At the harmonic transition-state theory on RPBE//rev-vdW-DF2 level, the reaction Si(CH3)3(N(C(CH3)(NCH3))(CH3))* → Si(CH3)2(N(C(CH3)(NCH3))(CH3))* + CH3* on Ni(111) shows a log10 of the reverse reaction rate per site in s⁻¹ at unit coverages and 300 °C of -4.7 and a base-10 logarithm of the reactive sticking coefficient at 300 °C of -28.2. At the r2SCAN on r2SCAN+rVV10 geometries level, reacted Pt(MeCp)Me3 (split into C8H13Pt (on Ge and Si) and CH3 (on Si)) on (100)-oriented Si0.5Ge0.5 with a bare surface (tilted dimers, p(2×2) superstructure) (adsorbate coverage of 0.82 per nm²) (remark: one random arrangement of the alloy; other products may be lower) shows a vacuum level with the adsorbate relative to that of the adsorbate-free surface of -1.13 eV. At the hybrid DFT (HSE06) level, the Zr_Al-Si_Al associate in wurtzite AlN in P6_3mc (charge +1, spin 1/2, about C1 symmetry, nucleus: N with 1 Si at 1.73 Å, 2 Al at 1.91 to 1.92 Å and 1 Zr at 2.16 Å, 2.16 Å from the atom with the most spin) shows a ¹⁴N isotropic hyperfine coupling constant of 2.38 MHz, a ¹⁴N dipolar HFCC A_dip (A∥ = A_iso + 2A_dip) of 1.38 MHz, a ¹⁴N nuclear quadrupole coupling constant of -1.09 MHz, a η of 0.85, a spin density integrated over the atom's Voronoi cell of 0.050 electrons and a net s-electron spin within the atom's projector augmented-wave sphere of 0.001 electrons. At the HISS level, a V_C center in 3C-SiC (N↑ − N↓ equivalent to 0 μB at q = +2 and 1 μB at q = +1) (remark: the carrier changes its orbital on the way; such barriers missed their lab check, and real ones can be far lower) shows a Marcus barrier for conduction-band electron capture by the +2 charge state of 0.00 eV, a classical hole capture barrier at charge +1 from the configuration coordinate diagram of 0.73 eV and a ΔEb for h⁺ capture (Marcus), initial charge state +1 of 0.92 eV.